{"formula": "C interstitial near the SiO2/4H-SiC(1-100) interface", "case": "6.2 Å into the 4H-SiC from interface 2, bonded to 1 C + 2 Si at charge +2, bonded to 4 Si at charge -2", "xc": "r2SCAN", "remark": "one site in one model; shallow levels aren't counted; the defect moves or rebonds away from this site; its depth differs with its charge", "equilibrium charge state for EF = E_VBM of 4H-SiC [e]": 2, "equilibrium defect charge with EF aligned to the bottom of the conduction band of 4H-SiC [e]": -2}